Calculated properties

monoclinic HfO2, molybdenum atom occupying a hafnium lattice site (Mo_Hf), net magnetization 2 μB (q = 0), 3 μB (q = -1) / HISS (remark: the host also self-traps holes; from an extrapolated curve; such barriers missed their lab check, and real ones can be far lower) / classical hole capture barrier at charge -1 from the configuration coordinate diagram 2.26 eV